Computed values

Formula  Space group  System  Functional  Remark  Result
an extra F atom in amorphous TiN  -  in one cell, at the most stable site, with nearby atoms Ti 2.06, Ti 2.12, Ti 2.20 Å away  r2SCAN  a learned potential made the glass  vibrational frequency of F in the fixed host (lowest of three modes) 309 cm⁻¹; vibrational frequency of F in the fixed host (middle of three modes) 341 cm⁻¹; vibrational frequency of F in the fixed host (highest of three modes) 386 cm⁻¹
amorphous InGaZnO4 (cooled at 3 K/ps)  -  Zn atom (bonded to 5 O; 2.36 Å from the defect) at an O vacancy holding one H (charge +1; as H on metal; the missing O was bonded to 1 In, 1 Ga and 1 Zn; nearest metals In at 1.7 Å, Ga at 2.1 Å, Zn at 2.2 Å, Zn at 2.8 Å and Ga at 3.0 Å)  LAK on r2SCAN geometries  such values missed their lab check; a learned potential made the glass  quadrupole coupling C_Q of ⁶⁷Zn -15.8 MHz
α-cristobalite SiO2(101) with 4.9 F atoms per nm²  -  ligand transfer F* + SiCl4 → Cl* + SiFCl3, which hands Cl to a top Si atom (originally bonded to 3 O and 1 F), in-plane supercell area: 1.63 nm2  RPBE//r2SCAN+rVV10  r2SCAN+rVV10 missed its lab check on barriers  activation barrier (from the adsorbed state) 2.32 eV; transition-state energy (relative to the separated reactants) 2.56 eV; reverse barrier (from the adsorbed products) 2.30 eV; overall barrier (largest rise from any state to a later one, desorption included) 2.56 eV
self-trapped holes (a peroxide at charge +2) in amorphous In-Ga oxide (In:Ga = 1:1)  -  on atoms within a few Å of an O site at the top of the valence band, originally bonded to Ga at 1.85 Å, In at 2.06 Å, In at 2.16 Å  HISS  a learned potential made the glass; not checked against measurements, and a related check on crystals missed; a single hole may be bound too weakly; one site in one model  transition level below conduction band (+2/+1) 1.78 eV; transition level below conduction band (+1/0) 2.48 eV; transition level above valence band (+2/+1) 1.94 eV; transition level above valence band (+1/0) 1.24 eV
Cd2PdLa  Cmcm, #63  structure optimized with r2SCAN, axes chosen so that b > c > a  r2SCAN + Boltzmann transport with a constant mean free path  this method missed its lab check; a component's sign depends on the scattering that is assumed; so anisotropic that a polycrystal's value can lie far from the mean  ordinary weak-field Hall coefficient at 295 K (negative if electron-like) (field along a) 1.75 ×10⁻¹⁰ m³/C; ordinary weak-field Hall coefficient at 295 K (negative if electron-like) (field along b) 4.82 ×10⁻¹⁰ m³/C; ordinary weak-field Hall coefficient at 295 K (negative if electron-like) (field along c) 4.19 ×10⁻¹⁰ m³/C; ordinary weak-field Hall coefficient at 295 K (negative if electron-like) (averaged over directions) 3.59 ×10⁻¹⁰ m³/C
gas-phase dissociative ionization e⁻ + AlMe2(nPr) → AlMe2⁺ + nPr + 2 e⁻  -  -  B2GP-PLYP-D3(BJ)//ωB97X-D3(BJ)  not checked against measurements  thermochemical threshold energy at 0 K 9.35 eV
bare W(110)  -  C atom (in CH3; bonded to 3 H, and to 3 W of the surface; one of 2 alike) of reacted HfCp2Me2 (split into C10H10Hf (on W) and 2 × CH3 (on W)), coverage 0.88 per nm²  PBEsol ΔSCF on r2SCAN+rVV10 geometries  its lab check passed, but had no case like this; other products may be lower  core-level C 1s binding energy (from the Fermi level, calibrated to one measured line) 284.46 eV
(0001) surface of β-Si3N4 with NH2 and NH coverages of 6.0 and 6.0 nm⁻²  -  N atom (in F4H2NW; bonded to 2 H and W) of the adsorbed product of the step N-WF5* + NH3 → N-WF4(NH2)* + HF (earlier: WF6 binds at N-H and loses F as HF), adsorbate coverage of 0.67 per nm²  r2SCAN+rVV10  the product may have lower forms  bond length N-H 1.01 Å; bond length N-W 1.94 Å; height above the adsorbate-free surface's top heavy atom 2.6 Å
V3PN  Cmcm, #63  -  RPBE  not checked against measurements; the phonons aren't converged  product ρλ of resistivity and mean free path (constant mean free path, along a) 8.95 ×10⁻¹⁶ Ω m²; product ρλ of resistivity and mean free path (constant mean free path, along b) 17.6 ×10⁻¹⁶ Ω m²; product ρλ of resistivity and mean free path (constant mean free path, along c) 8.65 ×10⁻¹⁶ Ω m²; product ρλ of resistivity and mean free path (constant mean free path, averaged over directions) 10.6 ×10⁻¹⁶ Ω m²
amorphous In-Ga-Zn-O (In:Ga:Zn = 3:1:2)  -  Zn atom (bonded to 5 O; 2.27 Å from the defect) at interstitial H (charge -1; as a hydroxyl; nearest metals Zn at 2.3 Å, In at 2.4 Å, In at 2.7 Å, In at 2.8 Å and In at 3.0 Å)  r2SCAN  such values missed their lab check; a learned potential made the glass; metals trap two of the electrons, and in HSE06 such forms are almost never as stable as charge +1; includes a lasting rearrangement of the glass  quadrupole coupling C_Q of ⁶⁷Zn 15.8 MHz; field-gradient asymmetry η 0.89
4H-SiC  P63mc  Cu on Si's site, on the 2b site with 4 C neighbours at a mean 1.89 Å  r2SCAN with HSE06 band edges  such peaks were too low in GaN; this method missed its lab check on levels  emission peak if radiative (electron capture at charge 0) 1.38 eV
rhombohedral TiBaO3  -  B_Ti  DD-RSH-CAM  this method missed its lab check  transition level above valence band (+3/+2) 1.43 eV; transition level below conduction band (+3/+2) 3.87 eV
CuP10  P-1, #2  -  optB88-vdW//rev-vdW-DF2  not checked against measurements  harmonic enthalpy of formation at 298 K (from solid Cu and black phosphorus) -0.056 eV/atom
amorphous AlN  -  reaction Al-N + NH3 → Al-NH2 + H-N of one molecule with one Al-N bond, at one 1.86 Å bond picked for a low product, with the attacked Al bonded to 4 N, and the leaving N to 4 Al at angles of 94°, 101° and 139° to the bond  r2SCAN+rVV10  not checked against measurements; a learned potential made the glass; other bonds change too; the search is unsure in glasses with a metal; includes a lasting rearrangement of the glass  energy of the molecule beside the bond before it reacts (relative to the free gas and the empty glass) 0.61 eV
α-Al2O3  R-3c  vacancy of O next to a vacancy of O, charge -1, spin 1/2, about Ci symmetry, nucleus: O with 4 Al at 1.84 to 1.99 Å, 3.97 Å from the atom with the most spin, mean of 2 alike  r2SCAN on HSE06 geometries  in a test radical the isotropic part was over 25% off the all-electron value  isotropic ¹⁷O hyperfine coupling a -45.3 MHz; axial ¹⁷O hyperfine coupling b (A∥ = a + 2b) -3.04 MHz
gas-phase reaction AlF3 + CH3OH → Al(CH3O)F2 + HF  -  -  ωB97X-D3(BJ)  -  reaction entropy at 298 K and 1 bar 4.3 J/(mol K); zero-point contribution to the reaction enthalpy -5.8 kJ/mol
clean TiN(100) surface  -  reaction [C5H7O2]* + Ru(PhEt)(Et-chd) → [C5H7O2]Ru(PhEt)* + Et-chd (Ru(PhEt)(Et-chd) = (1-ethyl-1,4-cyclohexadiene)(ethylbenzene)ruthenium) at a full inhibitor layer of acetylacetone (enol) (bound by Hacac → C5H7O2* + ½ H2; 3.4 per nm²), 1.78 nm² periodic slab model  rev-vdW-DF2//r2SCAN+rVV10  not checked against measurements; from a constrained structure, not a true saddle  transition-state energy (relative to the separated reactants) 4.80 eV; activation barrier (from the adsorbed state) 5.40 eV
splitting of chemisorbed SiHCH3 into adsorbed SiCH3 and a hydrogen adatom on Si-terminated WSi2(112) with the tetragonal structure  -  -  RPBE//rev-vdW-DF2  not checked against measurements  reaction energy (each species adsorbed separately) -0.31 eV
Si-O bond breaking by H2O, with assistance from NH3, in the water-solvated SiF3-OSiH3 cluster model of SiO2  -  3 extra explicit H2O, [etchant] = 1 M, associative pathway  PBE0-D3(BJ)/SMD//B3LYP-D4  this method missed its lab check  Gibbs energy of the reactant complex relative to the separated reactants (25 °C) 32.2 kJ/mol; Gibbs energy of the first intermediate relative to the separated reactants (adduct, 25 °C) 6.3 kJ/mol; Gibbs energy of the second intermediate relative to the separated reactants (adduct, 25 °C) -35.1 kJ/mol; Gibbs energy of the third transition state relative to the separated reactants (Si-O forms, 25 °C) -0.2 kJ/mol; Gibbs energy of the third intermediate relative to the separated reactants (adduct, 25 °C) -6.0 kJ/mol; Gibbs energy of the fourth transition state relative to the separated reactants (3 H transfers, 25 °C) 22.5 kJ/mol
bare monoclinic ZrO2(-111)  -  ordered monolayer of the amine C4H11N (R-NH2 → RNH2*, R = butyl), 2.25 molecules per nm², 1 per cell  optB88-vdW on rev-vdW-DF2 geometries  this kind of calculation missed its lab check; such changes were mostly too negative  change in work function on coating (the step in the vacuum level, with no band bending) -1.35 eV
amorphous In-Ga oxide (In:Ga = 1:2)  -  Ga atom (bonded to 5 O at 1.86 to 2.06 Å) (the higher in coupling of 2 such), defect-free, quenched sample 1  HSE06 on r2SCAN geometries  such values missed their lab check; a learned potential made the glass  quadrupole coupling C_Q of ⁷¹Ga -16.8 MHz
initial complex formed between RhCl(CO) and CH3OH in the gas phase before the oxidative-addition step that yields RhH(CH3O)Cl(CO)  -  triplet spin state  r2SCAN-D4//ωB97X-D3(BJ)  not checked against measurements  enthalpy at 298 K relative to the separated reactants -73.0 kJ/mol
amorphous ternary oxide containing gallium and zinc in a mole ratio of 5 to 1  -  O atom (bonded to 4 Ga at 1.89 to 2.12 Å), melt-quench model no. 2, without defects  HSE06 on r2SCAN geometries  such values missed their lab check; a learned potential made the glass  quadrupole coupling C_Q of ¹⁷O 2.34 MHz
amorphous ternary oxide containing indium and gallium in a mole ratio of 3 to 1  -  In atom (bonded to 4 O; 3.44 Å from the defect) at an O vacancy holding one H (charge +1; as H on metal; the missing O was bonded to 3 In and 1 Ga; nearest metals Ga at 1.8 Å, In at 2.3 Å, In at 2.4 Å, In at 2.8 Å and In at 3.7 Å)  HSE06 on r2SCAN geometries  such values missed their lab check, which had only other elements; a learned potential made the glass  quadrupole coupling C_Q of ¹¹⁵In -290 MHz
pristine ruthenium (0001) substrate  -  O atom (in C5H7CuO2; bonded to C and Cu) of the adsorbed product of the step Cu(acac)2 → Cu(acac)* + acac*, adsorbate coverage of 0.99 per nm²  PBEsol ΔSCF on r2SCAN+rVV10 geometries  not checked against measurements; the product may have lower forms  core-level O 1s binding-energy shift (relative to O bonded to 2 H in gaseous H2O, after adding the adsorbate-free surface's work function) -3.51 eV
an isolated pair of neutral Ar and Bi atoms  -  lowest electronic state found, relative to the separate atoms  scalar-relativistic MP2  not checked against measurements  interaction energy (0.4 Å apart) 4067.9 eV; interaction energy (0.45 Å apart) 2898.4 eV; interaction energy (0.5 Å apart) 2125.0 eV; interaction energy (0.6 Å apart) 1223.4 eV; interaction energy (0.7 Å apart) 731.4 eV; interaction energy (0.8 Å apart) 451.5 eV
gas-phase reaction CH2CHI → C2H2 + HI  -  -  r2SCAN-D4//PBE0-D3(BJ)  not checked against measurements  reaction enthalpy at 298 K 144.2 kJ/mol
amorphous ternary oxide containing indium and gallium in a mole ratio of 1 to 5  -  O atom (bonded to 3 Ga; 3.57 Å from the defect) at interstitial H (charge -1; as a hydroxyl; nearest metals Ga at 2.6 Å, Ga at 2.6 Å, Ga at 2.7 Å, Ga at 2.8 Å and Ga at 2.8 Å)  LAK on r2SCAN geometries  such values missed their lab check; a learned potential made the glass; metals trap two of the electrons, and in HSE06 such forms are almost never as stable as charge +1; includes a lasting rearrangement of the glass  quadrupole coupling C_Q of ¹⁷O 5.70 MHz
CI⁺ + H dissociation pathway of isolated CHI⁺  -  -  ωB97M-V//ωB97X-D3(BJ)  not checked against measurements  dissociation energy at 0 K 3.43 eV
aqueous oxidation of the Si-C bond of SiF3-CH3 (a cluster model of a low-k organosilicate) by peracetic acid  -  microsolvated by 3 additional H2O, c(etchant) = 1 mol/L, oxidation in multiple steps  PBE0-D3(BJ)/SMD//B3LYP-D4  this method missed its lab check  Gibbs energy of the reactant complex relative to the separated reactants (25 °C) 27.7 kJ/mol; Gibbs energy of the first transition state relative to the separated reactants (2 Si-O bonds form and H transfer, 25 °C) 82.6 kJ/mol; Gibbs energy of the intermediate relative to the separated reactants (adduct, 25 °C) 56.1 kJ/mol; Gibbs energy of the second transition state relative to the separated reactants (C-O forms, Si-C breaks and O-O breaks, 25 °C) 122.3 kJ/mol; Gibbs energy of the product complex relative to the separated reactants (25 °C) -304.1 kJ/mol
the reaction CH3CHCH* → CH3CHC* + H* on Al-terminated θ-CuAl2(001)  -  -  optB88-vdW//rev-vdW-DF2  the same calculation in rev-vdW-DF2 missed its lab check  activation barrier from the adsorbed reactant 1.16 eV
reaction Co(EtCp)2(g) + AlH3(N(CH3)3)(g) → CoAl(s) + 3/4 CH2CHCCH(g) + 13/2 C2H4(g) + HCN(g)  -  -  r2SCAN+rVV10//rev-vdW-DF2  this method missed its lab check, putting depositions too far uphill  electronic reaction energy 6.00 eV; reaction free energy with each gas at 1 bar (200 °C) 0.70 eV; reaction free energy with each gas at 1 bar (300 °C) -0.33 eV; reaction free energy with each gas at 1 bar (400 °C) -1.35 eV